Calculated properties

Crystal, System, Method, Remark, Result
1L-NbOI2 (NbOI2-type), "biaxial strain: -2%, starting geometry for relaxation: polar", r²SCAN+rVV10, not checked against measurements; it has no polar well, Nb-O distance (Nb with 6 neighbors) 1.91 Å; min. Nb-I bond length (Nb CN 6) 2.78 angstrom; longest Nb-I distance for 6-coordinate Nb 2.88 angstrom
gaseous Nb(OMe)⁺, "quartet, cation of: methoxoniobium", ωB97X-D3(BJ), -, internuclear separation R(Nb–O) 1.769 angstrom
intermediate that forms as HF cleaves the Nb–O bond of an aqueous NbO(OH)2-ONbO(OH)2 cluster representing Nb2O5, "3 further explicit waters, etchant at 1 mol/L, a path on which the metal first binds the new group; at this point: with the bond whole and a new group other than water on the metal", B3LYP-D4/C-PCM, -, d(Nb–O) for the bond to the leaving group 2.033 angstrom; Nb–F distance to the incoming group 1.954 angstrom; angle θ between the newly formed bond and the bond to the leaving group (LG) 154 deg
product complex (PC) for the ligand exchange Nb(CH3O)5(g) + AlH3(g) → NbH(CH3O)4(g) + AlH2(CH3O)(g), in the singlet electronic state, ωB97X-D3(BJ), -, interatomic distance R(Nb-O) for the bond cleaved during the reaction 2.16 angstrom; MBO of the Nb–O bond that breaks in the reaction 0.40; interatomic distance R(Al-H) for the bond cleaved during the reaction 2.87 angstrom; MBO of the Al–H bond that breaks in the reaction 0.00; Nb–H distance (bond formed in the reaction) 1.79 angstrom; Nb-H MBO (bond formed on reaction) 0.96
gaseous NbO(NH2)2⁻, "singlet, anion of: diamidooxoniobium", ωB97X-D3(BJ), -, internuclear separation R(Nb–O) 1.719 angstrom; central atom–ligand distance d(Nb–N) 2.032 angstrom; N–Nb–N angle 133 deg; smallest N–Nb–O bond angle 113 deg; widest angle at niobium between Nb–N and Nb–O bonds 114 deg
product complex (PC) for the ligand exchange Nb(CH3O)5(g) + SiH2Cl2(g) → Nb(CH3O)4Cl(g) + SiH2ClOCH3(g), in the singlet electronic state, ωB97X-D3(BJ), -, interatomic distance R(Nb-O) for the bond cleaved during the reaction 2.20 angstrom; MBO of the Nb–O bond that breaks in the reaction 0.30; interatomic distance R(Si-Cl) for the bond cleaved during the reaction 3.54 angstrom; MBO of the Si–Cl bond that breaks in the reaction 0.00; Nb–Cl distance (bond formed in the reaction) 2.43 angstrom; Nb-Cl MBO (bond formed on reaction) 0.97
gaseous NbOI3, -, PBE0-D3(BJ), -, r(Nb-O) between the central atom and the ligand 1.667 angstrom; r(Nb-I) between the central atom and the ligand 2.633 angstrom; intrinsic atomic orbital partial charge on the central niobium 1.09 e; net atomic charge of the central niobium atom by Bader partitioning 2.09 e
gaseous Nb(OMe)2, name: dimethoxoniobium, ωB97X-D3(BJ), -, central atom–ligand distance d(Nb–O) 1.890 angstrom; O–Nb–O angle 180 deg
"first transition state (TS1) in the aqueous reaction of F⁻ with NbO(OH)2-ONbO(OH)2 (Nb2O5 model cluster, Nb-O scission)", "3 further explicit waters, etchant at 1 mol/L, a path on which the metal first binds the new group; at this point: Nb-F forms", B3LYP-D4/C-PCM, -, d(Nb–O) for the bond to the leaving group 1.910 angstrom; imag. freq. (abs. value) 82 1/cm; niobium–fluorine separation along the forming bond 2.936 angstrom; angle of the bond being formed to the leaving-group bond 80 deg
the product complex of the gas-phase ligand exchange Nb(CH3O)5 + Al(CH3)3 → Nb(CH3O)4(CH3) + Al(CH3O)(CH3)2, singlet, ωB97X-D3(BJ), -, interatomic distance R(Nb-O) for the bond cleaved during the reaction 2.19 angstrom; MBO of the Nb–O bond that breaks in the reaction 0.33; interatomic distance R(Al-C) for the bond cleaved during the reaction 4.61 angstrom; MBO of the Al–C bond that breaks in the reaction 0.00; Nb–C distance (bond formed in the reaction) 2.18 angstrom; Nb-C MBO (bond formed on reaction) 1.12
gaseous NbOCl2⁺, "singlet, cation of: dichlorooxoniobium", ωB97X-D3(BJ), -, internuclear separation R(Nb–O) 1.645 angstrom; central atom–ligand distance d(Nb–Cl) 2.207 angstrom; Cl–Nb–Cl angle 110 deg; Cl–Nb–O angle 107 deg
the gas-phase protolysis NbF5 + CH3CH(CH3)OH → Nb(CH3CH(CH3)O)F4 + HF, -, ωB97X-D3(BJ), -, new Nb–O bond length in the first product 1.81 angstrom; MBO of the newly formed Nb–O bond in product 1 1.12; Hirshfeld stockholder charge on the first product's niobium atom 1.08 e; length of the newly formed H–F bond in the second product 0.93 angstrom; BO_Mayer(H–F) of the new bond in product 2 0.97
gaseous Nb(OEt)3, name: triethoxoniobium, ωB97X-D3(BJ), -, central atom–ligand distance d(Nb–O) 1.855 angstrom; O–Nb–O angle 120 deg
gaseous NbO2Br⁻, "doublet, anion of: bromodioxoniobium", ωB97X-D3(BJ), -, central atom–ligand distance d(Nb–O) 1.742 angstrom; internuclear separation R(Nb–Br) 2.566 angstrom; Br–Nb–O angle 120 deg; O–Nb–O angle 112 deg
gaseous NbO(NH2)⁺, "doublet, cation of: amidooxoniobium", ωB97X-D3(BJ), -, internuclear separation R(Nb–O) 1.648 angstrom; internuclear separation R(Nb–N) 1.915 angstrom; N–Nb–O angle 105 deg
gaseous Nb(O)Me3⁻, "doublet, anion of: trimethyloxoniobium", ωB97X-D3(BJ), -, internuclear separation R(Nb–O) 1.731 angstrom; shortest central atom–ligand distance d(Nb–C) 2.229 angstrom; longest Nb(center)–C(ligand) distance 2.260 angstrom; smallest angle between two Nb–C bonds at the same Nb atom 91 deg; max. bond angle C-Nb-C 113 deg; smallest C–Nb–O bond angle 106 deg
gaseous NbO(NMe2)3, -, PBE0-D3(BJ), -, r(Nb-O) between the central atom and the ligand 1.702 angstrom; r(Nb-N) between the central atom and the ligand 1.991 angstrom; intrinsic atomic orbital partial charge on the central niobium 1.50 e; net atomic charge of the central niobium atom by Bader partitioning 2.50 e
gaseous Nb(O)Me⁺, "doublet, cation of: methyloxoniobium", ωB97X-D3(BJ), -, internuclear separation R(Nb–O) 1.643 angstrom; internuclear separation R(Nb–C) 2.106 angstrom; C–Nb–O angle 107 deg